Calculations on triclinic AgBr2Cl4Na2Tl [P1] with LDA yield a volume per atom of 25.0 Å³ per atom.